Simulation summary

DFT-HSE06 gives a (100) slab of tetragonal BeZn₃S₄ (I-42m) (thickness t = 5.2 Å) a calculated direct band gap of 1.829 eV.
OFR2 predicts that hexagonal Ta₃Te₄ (P6₃/m) has a near-Fermi-level density of states (DOS, window half-width ≈ 0.4 eV) of 0.411 states/eV per atom.
DFT-r2SCAN gives orthorhombic CuSbTe (Pnma) a cell volume per atom of 28 A^3/atom.
TASK predicts that a (10-10) slab of hexagonal ScAgSn (P6₃mc) (thickness t = 15.8 Å) has a near-Fermi-level density of states (DOS, window half-width ≈ 0.2 eV) of 0.273 states/eV per atom.